Calculated properties

formula	symmetry	case	functional	result
CaGeTe2	R-3m	temperature: 300, bands: hse06, carriers: electrons, doping: 19	AMSET without the carriers' screening of phonons (r²SCAN's bands fitted to HSE06's, with spin-orbit coupling)	Seebeck coefficient with 10¹⁹ electrons per cm³ at 300 K by AMSET -190 μV/K; peak power factor with electrons at 300 K by AMSET 6.3 μW/(cm K²); peak power factor with electrons at 300 K by AMSET along the best axis 8.3 μW/(cm K²); ratio of the best axis's peak power factor with electrons at 300 K by AMSET to the worst axis's at that doping 3.9; peak figure of merit with electrons at 300 K for an assumed lattice 0.13
BeZnSn2As4	I-4	temperature: 300, bands: hse06, carriers: electrons, doping: 19	AMSET without the carriers' screening of phonons (r²SCAN's bands fitted to HSE06's, with spin-orbit coupling)	Seebeck coefficient with 10¹⁹ electrons per cm³ at 300 K by AMSET -151 μV/K; peak power factor with electrons at 300 K by AMSET 19.7 μW/(cm K²); peak power factor with electrons at 300 K by AMSET along the best axis 23.7 μW/(cm K²); ratio of the best axis's peak power factor with electrons at 300 K by AMSET to the worst axis's at that doping 2.0; peak figure of merit with electrons at 300 K for an assumed lattice 0.40
Mg2SnGeN4	Pc, #7	temperature: 300, bands: hse06, carriers: electrons, doping: 19	AMSET without the carriers' screening of phonons (r²SCAN's bands fitted to HSE06's, with spin-orbit coupling)	Seebeck coefficient with 10¹⁹ electrons per cm³ at 300 K by AMSET -109 μV/K; peak power factor with electrons at 300 K by AMSET 4.2 μW/(cm K²); peak power factor with electrons at 300 K by AMSET along the best axis 4.2 μW/(cm K²); ratio of the best axis's peak power factor with electrons at 300 K by AMSET to the worst axis's at that doping 1.0; peak figure of merit with electrons at 300 K for an assumed lattice 0.12
BiSb3Te6	Pm, #6	-	AMSET without the carriers' screening of phonons (r²SCAN's bands fitted to HSE06's, with spin-orbit coupling)	Seebeck coefficient with 10¹⁹ electrons per cm³ at 300 K by AMSET -165 μV/K; rate at which polar phonons scatter electrons in the pure crystal at 300 K 23.1 per ps; share of polar phonons in the pure crystal's scattering of electrons at 300 K 92 %
BaHgO2	R-3m	temperature: 300, bands: hse06, carriers: electrons, doping: 19	AMSET (r²SCAN's bands fitted to HSE06's, without spin-orbit coupling)	Seebeck coefficient with 10¹⁹ electrons per cm³ at 300 K by AMSET -378 μV/K; peak power factor with electrons at 300 K by AMSET 17.5 μW/(cm K²); peak power factor with electrons at 300 K by AMSET along the best axis 20.4 μW/(cm K²); ratio of the best axis's peak power factor with electrons at 300 K by AMSET to the worst axis's at that doping 1.7; peak figure of merit with electrons at 300 K for an assumed lattice 0.39
ZrCuSiAs-type LaZnAsO	P4/nmm, #129	temperature: 300, bands: hse06, carriers: electrons, doping: 19	AMSET (r²SCAN's bands fitted to HSE06's, without spin-orbit coupling)	Seebeck coefficient with 10¹⁹ electrons per cm³ at 300 K by AMSET -146 μV/K; peak power factor with electrons at 300 K by AMSET 6.4 μW/(cm K²); peak power factor with electrons at 300 K by AMSET along the best axis 8.7 μW/(cm K²); ratio of the best axis's peak power factor with electrons at 300 K by AMSET to the worst axis's at that doping 5.3; peak figure of merit with electrons at 300 K for an assumed lattice 0.15
SbSiTe3	R-3, #148	temperature: 300, bands: hse06, carriers: electrons, doping: 19	AMSET without the carriers' screening of phonons (r²SCAN's bands fitted to HSE06's, without spin-orbit coupling)	Seebeck coefficient with 10¹⁹ electrons per cm³ at 300 K by AMSET -105 μV/K; peak power factor with electrons at 300 K by AMSET along the best axis 18.3 μW/(cm K²); ratio of the best axis's peak power factor with electrons at 300 K by AMSET to the worst axis's at that doping 1.0
Zn2Al2S5	P21	temperature: 300, bands: hse06, carriers: electrons, doping: 19	AMSET without the carriers' screening of phonons (r²SCAN's bands fitted to HSE06's, without spin-orbit coupling)	Seebeck coefficient with 10¹⁹ electrons per cm³ at 300 K by AMSET -138 μV/K; peak power factor with electrons at 300 K by AMSET 2.1 μW/(cm K²); peak power factor with electrons at 300 K by AMSET along the best axis 2.3 μW/(cm K²); ratio of the best axis's peak power factor with electrons at 300 K by AMSET to the worst axis's at that doping 1.1; peak figure of merit with electrons at 300 K for an assumed lattice 0.06
Zn4Se3S	I-42m, #121	temperature: 300, bands: hse06, carriers: electrons, doping: 19	AMSET without the carriers' screening of phonons (r²SCAN's bands fitted to HSE06's, with spin-orbit coupling)	Seebeck coefficient with 10¹⁹ electrons per cm³ at 300 K by AMSET -98 μV/K; peak power factor with electrons at 300 K by AMSET 2.8 μW/(cm K²); peak power factor with electrons at 300 K by AMSET along the best axis 2.8 μW/(cm K²); ratio of the best axis's peak power factor with electrons at 300 K by AMSET to the worst axis's at that doping 1.0; peak figure of merit with electrons at 300 K for an assumed lattice 0.08